DFT results

With SevenNet-0 (machine-learned potential), we obtain for Al7As4Sb3 (R3m, No. 160) a lowest Γ-point phonon frequency excluding acoustic modes (imaginary reported as negative) of 28.17 1/cm.